DFT results

Calculations on the Si–K pair (neutral atoms, isolated) (lowest electronic state found) with scalar-relativistic r²SCAN yield an energy of the next electron configuration found above the lowest (0.8 Å apart) of 0.85 eV, an energy of the next electron configuration found above the lowest (0.9 Å apart) of 0.74 eV, an energy of the next electron configuration found above the lowest (1 Å apart) of 0.22 eV, an energy of the next electron configuration found above the lowest (1.8 Å apart) of 0.83 eV, an energy of the next electron configuration found above the lowest (2 Å apart) of 0.15 eV and an energy of the next electron configuration found above the lowest (2.2 Å apart) of 0.51 eV.